First-principles data

We ran HSE06 ΔSCF on r2SCAN+rVV10 geometries on a C atom (in a molecule with no bond to the surface; bonded to 3 H and C; one of 6 alike) of intact adsorbed 2,2,6,6-tetramethyl-3,5-heptanedione (enol) on α-cristobalite SiO₂(101) with 4.9 Q³ silanols/nm² (coverage 0.61 per nm²) (remark: not checked against measurements) and found that its core-level C 1s binding-energy shift (relative to C bonded to 3 H and C in gaseous Hthd, a mean over 6 such atoms) is -0.09 eV.